{"formula": "ZnTe", "sg": "No. 181", "case": "+2.25% strain applied along the [0001] axis", "xc": "PET-MAD-S 1.6 (machine-learned potential)", "energy relative to the unstrained cell [meV/atom]": 2.988, "uniaxial stress, positive in tension [GPa]": 1.682}
{"formula": "β-Ga2Se3", "case": "biaxially strained by +4.5% in the (010) plane", "xc": "DFT-LDA", "energy relative to the unstrained cell [meV/atom]": 24.73, "mean in-plane stress, positive in tension [GPa]": 3.536}
{"formula": "Ba2CdTeO6", "sg": "R-3", "case": "+3.6% biaxial strain in the (0001) plane, other dimensions held", "xc": "r2SCAN+D3(BJ)-ATM", "energy relative to the unstrained cell [meV/atom]": 31.02, "mean in-plane stress, positive in tension [GPa]": 8.664}
{"formula": "delafossite AgAlO2", "sg": "No. 166", "case": "strained +1.5% in shear between [0001] and [11-20]", "xc": "SG4", "energy relative to the unstrained cell [meV/atom]": 0.140, "shear stress [GPa]": 0.256}
{"formula": "Na3WO3F3", "sg": "No. 146", "case": "-1.2% strain applied along the [0001] axis", "xc": "DFT-LDA", "energy relative to the unstrained cell [meV/atom]": 0.425, "uniaxial stress, positive in tension [GPa]": -0.684}
{"formula": "CaCo2SiSb", "sg": "No. 107", "case": "biaxially strained by -1.2% in the (001) plane", "xc": "MACE-MPA-0 (machine-learned potential)", "energy relative to the unstrained cell [meV/atom]": 2.129, "mean in-plane stress, positive in tension [GPa]": -1.706}
{"formula": "galena (PbS)", "case": "strained +1.5% in shear between [110] and [001]", "xc": "r2SCAN+rVV10", "energy relative to the unstrained cell [meV/atom]": 0.368, "shear stress [GPa]": 0.301}
{"formula": "Pt2P3N", "sg": "No. 4", "case": "-1.5% strain applied along the [010] axis", "xc": "DFT (PBEsol)", "energy relative to the unstrained cell [meV/atom]": 3.630, "uniaxial stress, positive in tension [GPa]": -5.626}